Simulation summary

In2Ga2P3As [Pm], lead-on-indium substitution (site 1 of 4), substituted fraction x = 1/8; BEEF-vdW (remark: doubtful); net spin moment of the cell: 0.190 μB; largest spin moment on one atom: 0.026 μB
wolframite-type scandium tantalate, hafnium-on-tantalum substitution, 25% Hf doping; OFR2; net spin moment of the cell: 1 μB; largest spin moment on one atom: 0.123 μB
LaZrSbO6 [P312], nitrogen-on-oxygen substitution, 5.56% N doping; GGA-PBEsol; net spin moment of the cell: 1 μB; largest spin moment on one atom: 0.669 μB
fergusonite-type yttrium orthovanadate, sodium-on-yttrium substitution, substituted fraction x = 1/4; r²SCAN (remark: doubtful); net spin moment of the cell: 0.044 μB
Rb2CaMgSb2 [P-4m2], neutral Ca vacancy, 24-atom cell; mTASK; net spin moment of the cell: 2 μB; largest spin moment on one atom: 0.194 μB
Al6As5Sb [P3m1], neutral arsenic vacancy (site 2 of 5), 48-atom supercell; revTPSS (remark: doubtful: the moment doesn't fit the electron count, so bands are partly filled on this k-mesh); net spin moment of the cell: 0.772 μB; largest spin moment on one atom: 0.041 μB
K2BaMnV2O8 [P-3m1], neutral potassium vacancy, 28-atom supercell; r2SCAN+rVV10; net spin moment of the cell: 9 μB; largest spin moment on one atom: 4.303 μB
Al4As3Sb [I-42m], Sn substituting for Sb, 1 in 4; r2SCAN+D3(BJ) (remark: doubtful); net spin moment of the cell: 0.333 μB; largest spin moment on one atom: 0.093 μB
YHBr2 [R3m], neutral hydrogen self-interstitial, 28-atom supercell; LDA (remark: doubtful); net spin moment of the cell: 0.333 μB; largest spin moment on one atom: 0.039 μB
GaAl5As2Sb4 [P3m1], zinc-on-gallium substitution, substituted fraction x = 1/4; SCAN (remark: doubtful: the moment doesn't fit the electron count, so bands are partly filled on this k-mesh); net spin moment of the cell: 0.556 μB; largest spin moment on one atom: 0.048 μB
RbMgIrCl6 [P312], neutral F interstitial, 27-atom cell; LDA; net spin moment of the cell: 0.998 μB; largest spin moment on one atom: 0.251 μB
pyrochlore lutetium stannate, calcium-on-lutetium substitution, substituted fraction x = 1/8; r²SCAN (remark: doubtful: the moment doesn't fit the electron count, so bands are partly filled on this k-mesh); net spin moment of the cell: 0.702 μB; largest spin moment on one atom: 0.045 μB
ilmenite-type zinc metatitanate [R-3], silver-on-titanium substitution, substituted fraction x = 1/8; PBEsol+SOC; net spin moment of the cell: 0.998 μB; largest spin moment on one atom: 0.316 μB; largest orbital moment on one atom, in size: 0.036 μB
BeZnSe2 [Pna2_1], chlorine-on-selenium substitution (site 1 of 2), substituted fraction x = 1/16; GGA-PBEsol; net spin moment of the cell: 0.926 μB; largest spin moment on one atom: 0.118 μB
BaSr3Zr4O12 [Pm], La substituting for Zr (site 1 of 2), 1 in 8; optPBE-vdW; net spin moment of the cell: 0.954 μB; largest spin moment on one atom: 0.121 μB
Ba2ScBiO6 [R-3], neutral Ba vacancy, 30-atom cell; r²SCAN (remark: doubtful); net spin moment of the cell: 1.997 μB
CsLiCdO2 [C2/m], neutral interstitial hydrogen atom, 30-atom supercell; MS2 (remark: doubtful); net spin moment of the cell: 0.185 μB; largest spin moment on one atom: 0.012 μB
zinc diarsenide (ZnAs2) [P2_1/c], manganese-on-zinc substitution (site 1 of 2), substituted fraction x = 1/8; GGA-PBEsol (remark: doubtful: the moment doesn't fit the electron count, so bands are partly filled on this k-mesh); net spin moment of the cell: 4.778 μB; largest spin moment on one atom: 3.814 μB
Sr3Al2As4 [C2/c], nickel-on-aluminum substitution, substituted fraction x = 1/8; GGA-PBEsol; net spin moment of the cell: 0.992 μB; largest spin moment on one atom: 0.432 μB
FrCuCl3 [C2/c], neutral francium vacancy, 30-atom supercell; GGA-PBEsol; net spin moment of the cell: 5.007 μB; largest spin moment on one atom: 0.443 μB
Ca3RuO6 [R-3], neutral oxygen vacancy (site 1 of 2), 40-atom supercell; r2SCAN+D3(BJ)-ATM; net spin moment of the cell: 10 μB; largest spin moment on one atom: 1.608 μB
ZnAl4GeN6 [Cm], neutral N vacancy (site 3 of 4), 36-atom cell; r2SCAN+rVV10; net spin moment of the cell: 1 μB; largest spin moment on one atom: 0.099 μB
calcium nickel nitride (CaNiN) [P4_2/mmc], cobalt-on-nickel substitution, substituted fraction x = 1/8; r2SCAN+rVV10 (remark: doubtful); net spin moment of the cell: 0.997 μB
digallium tritelluride (Ga2Te3) [I4_1md], titanium-on-gallium substitution, substituted fraction x = 1/12; r2SCAN+D3(BJ)-ATM; net spin moment of the cell: 1 μB; largest spin moment on one atom: 0.937 μB
SiN2 [Pa-3], Ru substituting for Si, 1 in 16; r2SCAN+rVV10; net spin moment of the cell: 2 μB; largest spin moment on one atom: 1.478 μB
barium hexafluororhodate(IV) (BaRhF6) [R-3m], oxygen-on-fluorine substitution, 8.33% O doping; r²SCAN; net spin moment of the cell: 3 μB; largest spin moment on one atom: 0.789 μB
MnZnF4 [Pnc2], neutral antisite zinc on the manganese sublattice, 24-atom supercell; LDA (remark: not the ground state); net spin moment of the cell: 15 μB; largest spin moment on one atom: 4.865 μB
La3SbO7 [Cmcm], neutral H interstitial, 44-atom cell; GAM; net spin moment of the cell: 1 μB; largest spin moment on one atom: 0.250 μB
KNaSmNbO5 [P4/nmm], neutral potassium vacancy, 36-atom supercell; r²SCAN; net spin moment of the cell: 19 μB; largest spin moment on one atom: 4.776 μB
copper metasilicate (CuSiO3) [Pmma], aluminum-on-silicon substitution, 12.5% Al doping; r2SCAN+rVV10 (remark: not the ground state); net spin moment of the cell: 7 μB; largest spin moment on one atom: 0.693 μB
TlMo2O2Cl7 [P-1], scandium-on-molybdenum substitution (5-fold site), substituted fraction x = 1/8; TASK; net spin moment of the cell: 5 μB; largest spin moment on one atom: 0.934 μB
glaserite-type Rb3NaRu2O8, neutral ruthenium vacancy, 42-atom supercell; r2SCAN+D3(BJ)-ATM; net spin moment of the cell: 16 μB; largest spin moment on one atom: 1.558 μB